Computed values

amorphous oxide with a metal composition of In:Ga:Zn = 1:2:1, O atom (neighbours Zn at 1.93 Å (which has 5 O), Zn at 1.99 Å (4 O), Zn at 2.02 Å (4 O), In at 2.22 Å (4 O); 2.91 Å from the defect) at an O vacancy holding one H (charge 0; as H on metal; the missing O was bonded to 1 In, 2 Ga and 1 Zn; nearest metals Ga at 1.7 Å, In at 1.8 Å, Ga at 2.1 Å, Zn at 2.6 Å and Zn at 3.6 Å); r²SCAN (remark: not checked against measurements; a learned potential made the glass; this form is never the stable one in HSE06); Fermi contact coupling A$_{iso}$ of ¹⁷O -38.7 MHz; principal ¹⁷O HFCC (smallest in magnitude) -29.3 MHz; principal ¹⁷O hyperfine coupling constant of intermediate magnitude -29.3 MHz; ¹⁷O hyperfine tensor eigenvalue of greatest magnitude -57.6 MHz
amorphous Si2N2O with 1.7 NH2, 3.4 OH and 3.4 NH per nm², reaction N-H* + RuO4 → N-RuO3(OH)*, 1.18 nm² cell; r2SCAN+rVV10 (remark: one patch of a glass that a learned potential made; the slab has a lower form); QTAIM charge of the reacting N atom at the transition state -1.58 e; QTAIM charge of the reacting H atom at the transition state 0.59 e; QTAIM charge of the reacting Ru atom at the transition state 2.35 e; QTAIM charge of the reacting O atom at the transition state -0.94 e
clean W(100) surface, one impact of a neutral 25 eV He atom, normally incident, aimed 0.77 Å from a top-layer W atom and 1.23 Å from one 1.5 Å deep, substrate temperature 0 K, depths relative to the highest substrate atom, negative above it; r2SCAN molecular dynamics (remark: one trajectory, not a mean); kinetic energy (KE) of the substrate atoms at a simulation time of 12.6 fs 0.74 eV; kinetic energy (KE) of the substrate atoms at a simulation time of 14.6 fs 0.77 eV; kinetic energy (KE) of the substrate atoms at a simulation time of 18.5 fs 1.15 eV; kinetic energy (KE) of the substrate atoms at a simulation time of 20.1 fs 2.16 eV; kinetic energy (KE) of the substrate atoms at a simulation time of 27.5 fs 3.06 eV; kinetic energy (KE) of the substrate atoms at a simulation time of 31.7 fs 3.07 eV
alpha-phase Al$_{2}$O$_{3}$ with a clean exposed (0001) plane, ordered monolayer of the sulfonic acid C8H18O3S (R-SO3H → RSO3* + H*, R = octyl, H* on a surface anion), 3.41 × 10¹⁴ molecules/cm², 2 per cell; optB88-vdW on rev-vdW-DF2 geometries (remark: not checked against measurements); monolayer formation energy per molecule from the uncoated substrate and the vapor (negative values favorable) -3.89 eV
lone lead adatom on suspended monolayer graphene with a single C vacancy whose 3 bordering atoms are all nitrogen substitutionals; r2SCAN+rVV10 (remark: not checked against measurements); energy barrier for passing through the monolayer from the landing site 6.10 eV
(111) surface of iridium with 25% of its fcc hollows occupied by oxygen in a 2×2 superstructure, Cl atom (bonded to Ti, and to Ir of the surface; one of 2 alike) of intact adsorbed TiCl4, surface concentration Γ = 0.98 nm⁻²; RPBE ΔSCF on r2SCAN+rVV10 geometries (remark: not checked against measurements); ΔE$_{B}$(Cl 2p3/2) relative to Ti-bonded Cl in TiCl$_{4}$ gas with the surface's pre-adsorption work function added -2.30 eV
N_O in the TiN(001)/a-SiO$_{2}$/TiN(001) stack with 1.7 excess O per nm², in amorphous SiO$_{2}$, 9.7 Å from the outermost electrode layer at interface 1, site with 2 Si nearest neighbours, areal density 8.6×10¹³ cm⁻²; r²SCAN (remark: one site in one model); length of the shortest bond formed by the N atom, with Si 1.64 Å
one Ta atom on free-standing monolayer 1H-WSe2 with two neighbouring Se vacancies in the upper face, where it lands from above, in a periodic sheet of 79 atoms; HSE06+rVV10 on r2SCAN+rVV10 geometries; ε$_{HOMO}$ relative to E$_{vac}$ on the atom's side -4.73 eV; LUMO energy relative to the vacuum level on the atom's side -3.93 eV
reactant complex of the gas-phase ligand exchange MoOCl4 + SiH3N(CH3)2 → MoO(N(CH3)2)Cl3 + SiH3Cl, spin-zero state; PBE0-D3(BJ)//ωB97X-D3(BJ) (remark: not checked against measurements); enthalpy at 298 K with respect to the infinitely separated reactants -51.6 kJ/mol
Br adsorbed on clean Si(100)-p(2×2) with tilted dimers, 6.8 atoms/nm², periodic surface cell, 1.18 nm² in area; r2SCAN+rVV10; mean Bader charge of added Br bonded to 1 Si -0.68 e; d_Br-Si (avg.), added Br bound to 1 Si 2.221 Å
a-HfO$_{2}$ with a surface OH coverage of 6.7 per nm², bis(cyclopentadienyl)ruthenium adsorbed, 1.19 nm² of surface per supercell; ωB97M-V//r2SCAN+rVV10 (remark: not checked against measurements; one patch of a glass that a learned potential made); adsorption energy for molecular (undissociated) adsorption, negative if favourable -1.16 eV
Zn at the Σ7 (21$\bar{3}$0)[0001] symmetric tilt grain boundary in hcp Ru, substitutional at Ru site, 3.28 solute atoms/nm²; LAK + Landauer transport (remark: the same calculation in r2SCAN missed its lab check on pure metals' clean boundaries; may not be converged); solute-induced increase in specific grain boundary resistance 0.228 fΩ m²; specific resistance 0.807 fΩ m²; mean electron reflection probability 54.2 %; conductance per area from the Landauer formula 0.6714 ×10¹⁵ S/m²
gas-phase dissociation Me2SO → CH3S(O)CH2 + H, parent molecule: dimethyl sulfoxide; B2GP-PLYP-D3(BJ)//ωB97X-D3(BJ) (remark: not checked against measurements); bond strength (BDE, 0 K) 4.24 eV
titanium-doped ZrO$_{2}$ in the polar Pca2_1 phase, Ti on 6.25% of cation sites, ε$_{xx}$ = ε$_{yy}$ = -2% referred to the polar phase's (111) plane, this phase's own lowest-energy orientation, one SQS realization, Zr$_{30}$Ti$_{2}$O$_{64}$; r2SCAN+rVV10 (remark: not checked against measurements); short lattice constant of the pseudocubic cell 5.011 Å; middle pseudocubic lattice parameter 5.025 Å; longest cell edge in the pseudocubic setting 5.215 Å
gas-phase reaction SiHCl3 + NH3 → SiHCl2(NH2) + HCl; ωB97M(2)//PBE0-D3(BJ) (remark: not checked against measurements; the barrier from the reactants' complex may be much higher); one-step enthalpic barrier at 298 K, measured from the isolated reactants 56.7 kJ/mol
Ti substituting for Si at the coincidence interface of C54 TiSi2(001) with Ti-terminated TiN(111), one antisite atom per 1.38 nm², matched at 7:19 surface cells, rotated by 4.2°, TiN strained by -3.1% and -3.6%, with a the shortest axis and c the longest; RPBE (remark: not checked against measurements; an idealized interface, with no sites tried inside the TiN; a lower, rearranged form isn't counted; the host has moments that may be an artifact; the interface was relaxed in a higher electronic state); energy of the solute at its most stable segregation site minus that on a substitutional site in bulk TiSi$_{2}$ -0.74 eV
aqueous cleavage of the B-N bond of B(OH)2-NHB(NH2)2 (a cluster model of boron nitride) by water, microsolvated by 3 additional waters, in pure water, associative channel; DLPNO-CCSD(T)/CBS//B3LYP-D4 plus ωB97M-V/SMD solvation (remark: this method missed its lab check; the change with temperature is unreliable); log10 of the per-bond transition state theory rate in s⁻¹ at 80 °C in pure H2O -3.7; log10 of the per-bond transition state theory rate in s⁻¹ at 160 °C in pure H2O -2.4
low-density a-InGaZnO$_{4}$ (ρ = 5.24 g/cm³), Ga atom (bonded to 4 O; 2.75 Å from the defect) at an O vacancy (charge 0; the missing O was bonded to 2 Ga and 1 Zn; nearest metals Zn at 1.4 Å, Ga at 1.7 Å, Ga at 2.8 Å, Ga at 3.6 Å and In at 3.7 Å); r²SCAN (remark: such values missed their lab check; a learned potential made the glass); ⁷¹Ga quadrupolar coupling constant C_Q 17.0 MHz; η$_{Q}$ 0.50
the gas-phase dissociation Nb(NtBu)Br2⁻ → NbBr2 + NtBu⁻; ωB97M-V//ωB97X-D3(BJ) (remark: not checked against measurements); E$_{diss}$ at 0 K 6.88 eV
an isolated pair of neutral Ti and Tc atoms, lowest electronic state found, relative to the separate atoms; scalar-relativistic MP2 (remark: not checked against measurements; less sure, as one determinant describes the pair poorly); energy relative to the separated atoms at R = 0.3 Å 6531.1 eV; energy relative to the separated atoms at R = 0.7 Å 524.3 eV
amorphous Ga2O3, O atom (of those within 4 Å) whose 1s level changes most at an O vacancy (charge +2); r2SCAN with a full core hole (remark: such values missed their lab check; a learned potential made the glass; some sites aren't minima in HSE06; some sites include a lasting rearrangement of the glass); 16-site average of the O K-shell photoabsorption threshold E$_{th}$ (0.25 Mb crossing, 1 eV smearing, calibrated to the experimental ZnO peak position) 532.76 eV; oxygen K-edge X-ray absorption threshold, lowest of 16 sites, taken where the cross section reaches 0.25 Mb with 1 eV broadening and calibration against the measured peak of ZnO 532.16 eV; 16-site maximum of the O K-shell photoabsorption threshold E$_{th}$ (0.25 Mb crossing, 1 eV smearing, calibrated to the experimental ZnO peak position) 533.29 eV; variability (1 SD) of the O K-edge absorption threshold across 16 sites 0.31 eV; normalized first moment of the O K-edge absorption spectrum over 528–548 eV (1 eV broadening, calibrated to the measured ZnO peak, 16-site average) 538.84 eV; O K-edge NEXAFS centroid position over 528–548 eV, lowest among 16 sites, after broadening by 1 eV and aligning to the peak measured for ZnO 538.48 eV
an adlayer of AlCl on Rh(111), 1.01 nm² cell; rev-vdW-DF2 (remark: lies above a mixture of thinner and denser layers in rev-vdW-DF2); Φ at 7.0 adsorbates per nm² 5.02 eV; mean net charge per adsorbate from Bader analysis, coverage 7.0 per nm² 1.14 e
3-atom Cu cluster on β-Si3N4(0001) with 6.0 Si-H and 6.0 NH per nm²; r2SCAN+rVV10 (remark: this method missed its lab check; reactions weren't searched for, so a lower one may exist); energy of the configuration with broken surface bonds relative to the lowest-energy intact one -0.49 eV
gas-phase reaction Si(NH2)(OMe)3 → Si(OMe)3 + NH2; PBE0-D3(BJ); Si-N internuclear distance to the outgoing ligand in the undissociated reactant 1.697 Å; summed Wiberg-Mayer bond order to the departing ligand 0.86; compliance-based force constant of the bond that breaks 422 N/m; net Bader charge on the leaving group in the reactant -0.77 e; electronic dissociation energy to unrelaxed fragments 489 kJ/mol
gaseous Ru(allyl)I(CO), name: (allyl)(carbonyl)iodoruthenium; binary-encounter-Bethe (BEB) theory on Hartree-Fock orbitals with an ωB97M-V threshold (remark: not checked against measurements; Hartree-Fock's electronic state may differ from DFT's); total electron-impact ionization cross section Q$_{ion}$(10 eV) 0.650 Å²; total electron-impact ionization cross section Q$_{ion}$(12 eV) 2.01 Å²; total electron-impact ionization cross section Q$_{ion}$(15 eV) 4.51 Å²; total electron-impact ionization cross section Q$_{ion}$(20 eV) 8.42 Å²; total electron-impact ionization cross section Q$_{ion}$(30 eV) 14.2 Å²; total electron-impact ionization cross section Q$_{ion}$(50 eV) 18.7 Å²
tetragonal P42/nmc ZrO$_{2}$ with La substituting 6.25% of the cation sites and charge-compensating vacancies on 1.56% of the O sites, ε$_{xx}$ = ε$_{yy}$ = 0% referred to the polar phase's (111) plane, this phase's own lowest-energy orientation, one SQS realization, Zr$_{30}$La$_{2}$O$_{63}$; r2SCAN+rVV10 (remark: not checked against measurements); short lattice constant of the pseudocubic cell 5.126 Å; middle pseudocubic lattice parameter 5.128 Å; longest cell edge in the pseudocubic setting 5.239 Å
an isolated pair of neutral C and Ni atoms, lowest electronic state found, spin-unrestricted; scalar-relativistic r2SCAN; number of unpaired electrons (n$_{α}$ − n$_{β}$) at r = 0.35 Å 2; number of unpaired electrons (n$_{α}$ − n$_{β}$) at r = 0.4 Å 2; number of unpaired electrons (n$_{α}$ − n$_{β}$) at r = 0.45 Å 2; number of unpaired electrons (n$_{α}$ − n$_{β}$) at r = 0.6 Å 2; number of unpaired electrons (n$_{α}$ − n$_{β}$) at r = 0.7 Å 2; number of unpaired electrons (n$_{α}$ − n$_{β}$) at r = 0.8 Å 2
an isolated pair of neutral Cr and Bi atoms, lowest electronic state found, relative to the separate atoms; scalar-relativistic CCSD(T) (remark: not checked against measurements; lacks spin-orbit coupling, which matters here; less sure, as one determinant describes the pair poorly); energy relative to the separated atoms at R = 1.2 Å 90.17 eV
amorphous silicon oxycarbide with 9% C and no H (modelled as Si42C10O64), one Cl2 molecule; r2SCAN on r2SCAN+rVV10 geometries (remark: not checked against measurements; the glass is a bond-switching model; for the intact gas, which may also react with the glass); E(host + gas) − E(host) − E(free gas) at the most stable site (median of 5 cells) -0.24 eV
Al(N(CH$_{3}$)$_{2}$)3(ads) on IrAl(110) terminated by a mixed Al/Ir layer; detailed balance with unit sticking on r2SCAN+rVV10//rev-vdW-DF2 (remark: the same calculation in rev-vdW-DF2 missed its lab check on binding energies); lg(k$_{des}$/s⁻¹) at T = 200 °C -13.9; lg(k$_{des}$/s⁻¹) at T = 300 °C -8.1; lg(k$_{des}$/s⁻¹) at T = 400 °C -4.1
cyclo[CH(SiH$_{3}$)CHCHCHCH]* on Ni-terminated δ-Ni$_{2}$Si(100) (b < a < c setting); detailed balance with unit sticking on rev-vdW-DF2 (remark: this method missed its lab check on binding energies); lg(k$_{des}$/s⁻¹) at T = 200 °C -13.2; lg(k$_{des}$/s⁻¹) at T = 300 °C -7.5; lg(k$_{des}$/s⁻¹) at T = 400 °C -3.5
oxygen vacancy in amorphous gallium–zinc oxide (Ga:Zn atomic ratio 1:5), site-averaged value; DD-PBE0 (remark: a learned potential made the glass; not checked against measurements); transition level ε(0/2+) measured down from the CBM 0.81 eV; thermodynamic transition level ε(+2/0) measured downwards from the CBM, after any downhill hop in each charge state 0.60 eV; trap depth of ε(+2/0) below the CBM, no hop between the two charge states 0.89 eV